Simulation summary

rocksalt MgO, complex of gallium substituting for magnesium and a vacant magnesium site (Ga_Mg–Va_Mg), charge +2, spin 3/2, about C2v symmetry, nucleus: Mg with 6 O at 2.03 to 2.20 Å, 4.78 Å from the atom with the most spin, mean of 2 alike | DD-PBE0 on HSE06 geometries | magnesium-25 quadrupole coupling constant eQV_zz/h: 3.91 MHz | Voronoi spin population of the atom: 0.005 electrons